Calculated properties

Mg2AuAl (P63/mmc), (0001) surface, ending in Mg over AuAl by DFT (r2SCAN) -> azimuthally averaged tensile surface stress 0.9 N/m
HfI4 (C2/c), F-on-I substitution, at (0.05, 0.37, 0.12), Wyckoff 8f, defect E_form minimized over allowed chemical potentials by r2SCAN+rVV10 with HSE06 band edges -> formation energy at the VBM for charge state 0 0.53 eV
kesterite-type Cu2MgSnSe4 (110), outermost layer Se, subsurface CuSn, from the bulk band edges by hybrid DFT (HSE06) -> conduction band minimum below the vacuum level 4.47 eV
TaSe5 (010) (Cmcm), outermost layer 2 Se, subsurface Se by r2SCAN+rVV10 -> cleavage energy E_cl 18.5 meV/Å^2, azimuthally averaged tensile surface stress 0.0 N/m
2H-WS2 (P63/mmc), N on S's site next to Nb on W's site by hybrid DFT (HSE06) -> total spin moment for q = 0 0 μB, total spin moment for q = -1 1 μB, total spin moment for q = -2 0 μB
Heusler Co2TiAl (Fm-3m), neutral vacant Co site, Co-rich limit by DFT (r2SCAN) -> defect formation enthalpy ΔH_f 1.51 eV
Ti0.75Fe2.25AlC (Pm-3m), random solid solution by DFT (r2SCAN) -> E_f -0.16 eV per atom
C10H10Cl4MnN2 (110) (C2/c), outermost layer HCl, subsurface Mn, from the bulk band edges by hybrid DFT (HSE06) -> E_vac − E_VBM 7.01 eV
NH4BePO4 (Pna21), (110) surface, ending in half a plane of O over 2 H, from the bulk band edges by hybrid DFT (HSE06) -> conduction band minimum below the vacuum level 0.37 eV
wurtzite GaAs, As interstitial by r2SCAN with HSE06 band edges -> ε(+1/0) − E_v 0.37 eV, E_c − ε(+1/0) 0.97 eV, ε(0/-1) − E_v 0.89 eV, E_c − ε(0/-1) 0.45 eV
Ba6Y2Ti4O17 (P63/mmc), (10-10) surface, ending in Ba2O4 (out of Ba4Ti4O6) over 2 O, Ba2Ti4O2 (out of Ba4Ti4O6) and 8 O by DFT (r2SCAN) -> surface energy σ 1.49 J/m^2
monoclinic HfO2 (P21/c), N on O's site next to Nb on Hf's site by DFT (r2SCAN) -> ε(+3/0) − E_v 0.57 eV, ε(0/-1) − E_v 3.69 eV, ε(-1/-2) − E_v 4.13 eV
ordered PbZr0.2Ti0.8O3 (Cmm2), small hole polaron by DFT (r2SCAN) (remark: no self-trapped carrier was found) -> stabilisation energy of the self-trapped state 0.00 eV
PdTeSe4 (C2/m) by r2SCAN+rVV10 -> monolayer electron affinity χ 5.08 eV, layer thickness between outermost atomic planes 3.22 Å, center-to-center distance between adjacent layers in the bulk 5.85 Å, shortest interlayer contact 3.56 Å
PbCl2-type CaF2, Sc-on-Ca substitution by r2SCAN with HSE06 band edges -> emission FWHM at 300 K for hole capture in charge state 0 0.85 eV
α-Hf, Si in dilute solid solution by DFT (r2SCAN) (remark: it replaces Hf) -> solution energy referenced to the solute's elemental chemical potential -0.60 eV, heat of solution ΔH_sol at the solubility limit 1.77 eV, solute misfit volume -12.0 Å³ per solute atom
Li8PbO6 (R-3), vacant Li site, Wyckoff site 18f, x = 0.02, y = 0.37, z = 0.88 by r2SCAN with HSE06 band edges (remark: further charges may be stable) -> unpaired-spin count for q = 0 1, unpaired-spin count for q = -1 0.00
In2AlAs3 (I-4m2), antisite As on the Al sublattice, at the allowed chemical potentials that minimize its formation energy by r2SCAN+rVV10 with HSE06 band edges -> defect formation energy E^f for a mid-gap Fermi level 1.22 eV
Ca2ZrS4 (010) (Pbam), outermost layer S, subsurface Ca, from the bulk band edges by hybrid DFT (HSE06) -> conduction band minimum below the vacuum level 3.24 eV
PrNi2Ge2 (001) (I4/mmm), outermost layer Pr, subsurface Ge by DFT (r2SCAN) -> work function φ 2.48 eV
scheelite-type SrCrO4, Li-on-Sr substitution by r2SCAN with HSE06 band edges -> ε(+1/-1) − E_v 1.06 eV, E_c − ε(+1/-1) 2.79 eV
KBaAsO4 (210) (Pnma), outermost layer O, subsurface O, from the bulk band edges by DFT (r2SCAN) -> E_vac − E_VBM 6.57 eV
CaBr2·6H2O (P321), H vacancy, site 6g at 0.1 0.42 0.1 by hybrid DFT (HSE06) (remark: further charges may be stable) -> ε(+1/-1) − E_v 1.18 eV, E_c − ε(+1/-1) 4.19 eV
Sr2GeF8 (010) (C2/m), outermost layer 2 F, subsurface Sr2GeF4, from the bulk band edges by DFT (r2SCAN) -> E_vac − E_VBM 8.39 eV
K2Te (Fm-3m), Ba on K's site, in the growth that favours it most by r2SCAN+rVV10 with HSE06 band edges -> defect formation energy E^f for a mid-gap Fermi level -0.48 eV
monoclinic ZrO2 (P2_1/c), pair made of an Al-on-Zr substitution and a N-on-O substitution by DFT (r2SCAN) (remark: Al_Zr–N_O(+4) has rearranged away from the named sites) -> ε(+4/+3) − E_v 0.37 eV
CaHfTi2O7 (P-1), Li-on-Ca substitution, 2i Wyckoff site with reduced coordinates (0.0, 0.25, 0.01) by DD-RSH-CAM -> ε(+2/+1) − E_v 1.79 eV, E_c − ε(+2/+1) 4.06 eV, ε(+1/-1) − E_v 1.94 eV, E_c − ε(+1/-1) 3.92 eV
La3SbO3 (C2/m), Te-on-Sb substitution by r2SCAN with HSE06 band edges -> ε(+1/0) − E_v 0.63 eV, E_c − ε(+1/0) 0.67 eV, ε(0/-1) − E_v 0.89 eV, E_c − ε(0/-1) 0.41 eV
alpha-quartz GeO2, pair made of a P-on-Ge substitution and a vacant Ge site by DFT (r2SCAN) (remark: the host may rearrange around P_Ge–v_Ge(+1); P_Ge–v_Ge can rearrange into a lower defect; v_Ge can rearrange into a lower defect) -> pairing energy (P_Ge^{+1} + Va_Ge^{0} ⇌ (P_Ge–Va_Ge)^{+1}, energy released on pairing) 1.31 eV
monoclinic AlNbO4 (C2/m), interstitial Al, in the growth that favours it most by r2SCAN with HSE06 band edges (remark: further charges may be stable) -> defect formation energy E^f for a mid-gap Fermi level 1.13 eV
Sr2AlGeP (P2_1/m), Si-on-Al substitution, at the allowed chemical potentials that minimize its formation energy by r2SCAN+rVV10 with HSE06 band edges -> defect formation energy E^f for a mid-gap Fermi level 0.52 eV
CrTi2Se6 (20-1) (C2/m), outermost layer 3 Se, subsurface CrTi2 by r2SCAN+rVV10 -> on-site magnetic moment μ of the outermost Cr atoms 2.68 μB